Simulation summary

Formula & System & Method & Remark & Result \\
\hline
low-density amorphous structure of InGaZnO$_4$ at 5.24 grams per cubic centimetre & O atom (bonded to 2 Ga and 1 Zn; 3.58 Å from the defect) at an O vacancy holding two H (charge +2; as one H on metal and a hydroxyl; the missing O was bonded to 2 Ga and 1 Zn; nearest metals Ga at 1.7 Å, Ga at 1.9 Å, In at 4.0 Å, Ga at 4.0 Å and Zn at 4.2 Å) & DFT (r2SCAN) & such values missed their lab check; a learned potential made the glass & ¹⁷O quadrupolar coupling constant C_Q 4.93 MHz; asymmetry parameter η of the electric field gradient tensor 0.52 \\
amorphous In-Ga-Zn oxide (In:Ga:Zn = 4:2:3) & O atom (bonded to 1 In, 1 Ga and 1 Zn; 3.70 Å from the defect) at an O vacancy (charge +2; the missing O was bonded to 2 In and 2 Zn; nearest metals Zn at 2.3 Å, In at 2.5 Å, Zn at 2.6 Å, In at 3.1 Å and In at 3.3 Å) & LAK on r2SCAN geometries & such values missed their lab check; a learned potential made the glass & ¹⁷O quadrupolar coupling constant C_Q 3.88 MHz \\
amorphous In2O3 & O atom (bonded to 4 In at 2.17 to 2.33 Å), defect-free, quenched sample 1 & r2SCAN with semicore states & such values missed their lab check; a learned potential made the glass & ¹⁷O quadrupolar coupling constant C_Q 2.49 MHz \\
amorphous In-Ga-Zn oxide (In:Ga:Zn = 1:2:1) & O atom (bonded to 3 In and 1 Ga; 3.07 Å from the defect) at interstitial H (charge -1; as H on metal; nearest metals In at 1.8 Å, Ga at 2.2 Å, Ga at 2.7 Å, Zn at 3.1 Å and In at 3.1 Å) & LAK on r2SCAN geometries & such values missed their lab check; a learned potential made the glass; usually not the lowest form at this charge & ¹⁷O quadrupolar coupling constant C_Q -1.41 MHz \\
amorphous In-Ga-Zn oxide (In:Ga:Zn = 2:1:1) & O atom (neighbours Ga at 1.94 Å (which has 5 O), Zn at 1.98 Å (4 O), In at 2.29 Å (5 O), In at 2.33 Å (5 O); 2.51 Å from the defect) at an O vacancy holding one H (charge +1; as H on metal; the missing O was bonded to 1 In, 1 Ga and 1 Zn; nearest metals Ga at 1.7 Å, Zn at 2.1 Å, In at 2.1 Å, In at 3.6 Å and In at 3.8 Å) & DFT (r2SCAN) & such values missed their lab check; a learned potential made the glass & ¹⁷O quadrupolar coupling constant C_Q -3.27 MHz; asymmetry parameter η of the electric field gradient tensor 0.61 \\
amorphous indium gallium zinc oxide with an atomic ratio of In:Ga:Zn = 1:1:2 & O atom (bonded to 1 Ga and 3 Zn; 3.73 Å from the defect) at an O vacancy (charge +2; the missing O was bonded to 2 In and 2 Zn; nearest metals In at 2.0 Å, Zn at 2.4 Å, In at 2.5 Å, Zn at 3.2 Å and Zn at 3.3 Å) & LAK on r2SCAN geometries & such values missed their lab check; a learned potential made the glass; includes a lasting rearrangement of the glass; the sign means little, as η is near 1 & ¹⁷O quadrupolar coupling constant C_Q -2.88 MHz \\
amorphous In-Ga oxide (In:Ga = 1:1) & O atom (bonded to 1 In and 2 Ga; 3.67 Å from the defect) at an O vacancy (charge +2; the missing O was bonded to 2 In and 1 Ga; nearest metals In at 2.1 Å, Ga at 2.5 Å, In at 2.6 Å, In at 3.2 Å and In at 3.3 Å) & HSE06 on r2SCAN geometries & such values missed their lab check; a learned potential made the glass; includes a lasting rearrangement of the glass & ¹⁷O quadrupolar coupling constant C_Q 7.04 MHz \\
amorphous In-Ga-Zn oxide (In:Ga:Zn = 2:1:2) & O atom (bonded to 2 In and 2 Zn at 1.97 to 2.19 Å), defect-free, quenched sample 1 & DFT (r2SCAN) & such values missed their lab check; a learned potential made the glass & ¹⁷O quadrupolar coupling constant C_Q -2.09 MHz; asymmetry parameter η of the electric field gradient tensor 0.10 \\
amorphous In-Ga-Zn oxide (In:Ga:Zn = 3:1:2) & O atom (bonded to 3 In and 1 Zn at 1.94 to 2.27 Å), defect-free, quenched sample 2 & LAK on r2SCAN geometries & such values missed their lab check; a learned potential made the glass & ¹⁷O quadrupolar coupling constant C_Q -3.02 MHz \\
amorphous In-Ga-Zn oxide (In:Ga:Zn = 1:3:6) & O atom (bonded to 1 Ga and 2 Zn; 2.51 Å from the defect) at an O vacancy (charge +2; the missing O was bonded to 1 In and 3 Zn; nearest metals Zn at 2.2 Å, In at 2.4 Å, Zn at 2.8 Å, Ga at 3.0 Å and Zn at 3.0 Å) & HSE06 on r2SCAN geometries & such values missed their lab check; a learned potential made the glass & ¹⁷O quadrupolar coupling constant C_Q 3.63 MHz \\
non-crystalline In-Zn oxide of metal composition In:Zn = 1:2 & O atom (bonded to 2 In and 2 Zn at 2.04 to 2.13 Å) (the lower in coupling of 2 such), melt-quench model no. 2, without defects & DFT (r2SCAN) & such values missed their lab check; a learned potential made the glass & ¹⁷O quadrupolar coupling constant C_Q 0.80 MHz; asymmetry parameter η of the electric field gradient tensor 0.80 \\